Computed values

DFT-PBEsol gives Ca3CoNb2O9 (No. 164) a minimum optical phonon frequency ω_min at the Γ point (imaginary modes negative) of -175.1 1/cm.
PET-OMAD-S (machine-learned potential) gives TiTa2SnC4 (No. 160) an E_f of -0.2 eV per atom.
vdW-DF2 gives KTlHg2Sb2 (No. 164) a minimum optical phonon frequency ω_min at the Γ point (imaginary modes negative) of 16.84 1/cm.
DFT-PBEsol predicts that Li2BaCrO4 (No. 121) has an elastic stiffness coefficient c33 of 118.4 GPa, an elastic stiffness coefficient c44 of 22.91 GPa, a maximum local spin moment of 1.543 Bohr magnetons, a Poisson's ratio (Hill) of 0.340, a polycrystalline longitudinal elastic wave velocity vl of 5.317 km s⁻¹ and a transverse elastic wave velocity in the polycrystal of 2.620 km s⁻¹.
MACE-MPA-0 (machine-learned potential) predicts that Ir3Pt4Cu (No. 123) has an E_f of 0.0 eV per atom.
DFT (r2SCAN) gives FeNi9Cu2 (No. 123) (+2.4% uniaxial strain along [001]) a density of states within about 0.4 eV of the Fermi energy of 0.901 states/eV per atom, a near-EF spin polarization of -64.98 %, a maximum local spin moment of 3.134 Bohr magnetons, an E(ε) − E(0) of 2.200 meV atom⁻¹ and a uniaxial tensile stress (negative in compression) of 3.164 GPa.
DFT (r2SCAN) gives Li6PO5Br (No. 216) (+0.5% biaxial strain in the (001) plane) (remark: doubtful) a direction-averaged hole mass mh (harmonic mean) of 2.730 m_0.
DFT (r2SCAN) gives Ta4RhFe3 (No. 123) (+0.75% shear strain between [100] and [001]) a density of states within about 0.2 eV of the Fermi energy of 0.788 states/eV per atom, a near-EF spin polarization of 37.75 %, a maximum local spin moment of 1.919 Bohr magnetons, an E(ε) − E(0) of 0.193 meV atom⁻¹ and a τ of 0.534 GPa.
DFT-PBEsol gives a sheet of PbFI (+1% uniaxial strain in its plane, at right angles to a shortest lattice vector) a minimum optical phonon frequency ω_min at the Γ point (imaginary modes negative) of 37.54 1/cm.
DFT (r2SCAN) predicts that PdCrS4 (P2/m) has a density of states within about 0.2 eV of the Fermi energy of 0.400 states/eV per atom, a near-EF spin polarization of 39.15 % and a maximum local spin moment of 2.786 Bohr magnetons.
GW (G0W0 from PBE) predicts that C7H3F2N (No. 11) (at 2 GPa) has a theoretical E_gap of 5.5 eV.
hybrid DFT (HSE06) gives stannite-type CuMn2InSe4 (-1% uniaxial strain along [110]) an average strain perpendicular to the loading direction of 0.319 %.